When Ru(CF3C(O)CC(CF3)O)(hfac)(CO)2 adsorbed on Ru(0001) (hfac: hexafluoroacetylacetonate) is calculated with rev-vdW-DF2 (remark: this method missed its lab check), the formation energy w.r.t. Ru(s) + CH<sub>4</sub>(g) + H<sub>2</sub>O(g) + HF(g) + H<sub>2</sub>(g) is 19.35 eV.
When Ti(CH<sub>3</sub>)<sub>2</sub>Cl<sub>2</sub> adsorbed on Al-terminated γ-TiAl(110) is calculated with rev-vdW-DF2 (remark: this method missed its lab check), the E<sub>form</sub> using solid Ti and CH<sub>4</sub>, HCl and H<sub>2</sub> gases as references is -3.28 eV.
When CH<sub>3</sub>N(C)CH<sub>2</sub> on Co(0001) is calculated with rev-vdW-DF2 (remark: this method missed its lab check), the formation energy referenced to gas-phase CH<sub>4</sub>, NH<sub>3</sub> and H<sub>2</sub> is 3.37 eV.
We ran r2SCAN on vacant O site near the boundary between non-crystalline Al<sub>2</sub>O<sub>3</sub> and non-crystalline InGaZn<sub>4</sub>O<sub>7</sub> (2.2 Å into the a-InGaZn<sub>4</sub>O<sub>7</sub> layer from interface 1, bonded to 4 Zn, E<sub>F</sub> at E<sub>V</sub>(a-InGaZn<sub>4</sub>O<sub>7</sub>), reference: O<sub>2</sub> molecules) (remark: one site in one model; not checked against measurements) and found that its defect formation energy in charge state +1 is 3.35 eV and its defect formation energy in charge state 0 is 4.07 eV.
When SiF on the Ni/Si-terminated NiSi(010) surface (b < a < c setting) is calculated with RPBE//rev-vdW-DF2 (remark: the same calculation in rev-vdW-DF2 missed its lab check), the formation energy referenced to gas-phase HF, SiH<sub>4</sub> and H<sub>2</sub> is -1.69 eV.
When SiH<sub>2</sub>I/CoSi<sub>2</sub>(111) (Si-terminated, Si precoverage 16.1 nm⁻²) (lateral cell area: 1.12 nm²) is calculated with optB88-vdW//rev-vdW-DF2 (remark: the same calculation in rev-vdW-DF2 missed its lab check on clean surfaces), the formation energy referenced to gas-phase SiH<sub>4</sub>, HI and H<sub>2</sub> is -1.57 eV and the adsorption energy relative to that on the clean surface (positive = destabilized) is 0.20 eV.
When nitrogen substituting for oxygen in amorphous indium gallium zinc oxide (In:Ga:Zn = 1:1:2) (O site originally coordinated by two Ga (1.80, 1.88 Å) and one Zn (1.96 Å), Fermi level at the CBM, referenced to ½N<sub>2</sub> and ½O<sub>2</sub>) is calculated with HSE06 (relaxed in HSE06) (remark: a learned potential made the glass; not checked against measurements, and a related check on crystals missed; one site in one model), the formation energy in charge state +1 is 5.80 eV, the formation energy in charge state 0 is 4.36 eV and the formation energy in charge state -1 is 3.42 eV.
When an interstitial O2 molecule in amorphous In-Ga-Zn oxide (In:Ga:Zn = 2:1:3) (at a site beside a void where it rests at charge 0 as a triplet O2 molecule, with O bonded to Zn at 2.32 Å, and O bonded to Zn at 2.35 Å, Fermi level at the conduction band minimum, against O2 gas) is calculated with HSE06 (remark: a learned potential made the glass; not checked against measurements, and a related check on crystals missed; without dispersion; one site in one model; includes a lasting rearrangement of the glass), the formation energy in charge state 0 is 2.07 eV.